First-principles data

harmonic transition-state theory on r2SCAN+rVV10//rev-vdW-DF2 run on surface reaction MoCl5_ads → MoCl4_ads + Cl_ads on Mo(321) with 5.4 × 10¹⁴ cm⁻² of preadsorbed Si, 1.11 nm² cell (remark: the same calculation in rev-vdW-DF2 missed its lab check on clean surfaces' barriers; an adsorbed state may be short-lived; it may split as it lands; may be too fast, as any rise to the separated fragments isn't counted) finished: log10(k_f/s⁻¹) at 200 °C = 11.9, log10(k_f/s⁻¹) at 300 °C = 12.0, log10(k_f/s⁻¹) at 400 °C = 12.1
harmonic transition-state theory on rev-vdW-DF2 run on the reaction WO2Cl2* + Si* → WO2Cl* + SiCl* on Si-terminated tetragonal WSi2(112) precovered with 12.9 O per nm², 1.24 nm² cell (remark: this method missed its lab check on clean surfaces' barriers; the surface itself rearranges; an adsorbed state may be short-lived; it may split as it lands; the layer rearranges into a higher form than its reference, and a lower one may exist; the barrier may be far too high, as the path may not begin at the reactant's lowest pose; may include a further rebuilding of the surface; only an estimate, as no saddle converged) finished: log10 of the forward rate constant in s⁻¹ at 200 °C, per site at unit coverages = -26.5, log10 of the forward rate constant in s⁻¹ at 300 °C, per site at unit coverages = -19.9, log10 of the forward rate constant in s⁻¹ at 400 °C, per site at unit coverages = -15.3
rev-vdW-DF2 run on a 6-atom Au cluster on monolayer MoTe2, lowest form found, unreacted with the surface (remark: the same calculation in r2SCAN+rVV10 missed its lab check; the program warned about an electronic state; the flat form isn't level) finished: binding energy of one atom to the rest of the adsorbed cluster, relative to an isolated adatom (positive if bound) = 1.78 eV
LAK on r2SCAN geometries run on amorphous 2:1:2 indium-gallium-zinc oxide, Ga atom (neighbours O at 1.86, 1.94, 1.95 and 2.01 Å; H at 1.71 Å; nearest metal Zn at 2.87 Å; 1.71 Å from the defect) at an O vacancy holding one H (charge -1; as H on metal; the missing O was bonded to 2 In and 1 Ga; nearest metals Ga at 1.6 Å, In at 1.6 Å, In at 2.8 Å, Ga at 3.2 Å and Zn at 3.5 Å) (remark: such values missed their lab check; a learned potential made the glass; it may ionize in a larger cell; metals trap two of the electrons, and in HSE06 such forms are almost never as stable as charge +1) finished: gallium-71 quadrupolar coupling C_Q = 19.8 MHz, EFG asymmetry parameter η = 0.14